DFT results

Crystal & Symmetry & Theory & Median ħω of optical transitions [eV] \\
\hline
In1 O1 & P4$_{1}$2$_{1}$2 & r2SCAN meta-GGA & 5.328 \\